Calculated properties

- orthorhombic WCl₂ (Cmce, orthorhombic), (100) face: r2SCAN γ_surf 0.04 J/m^2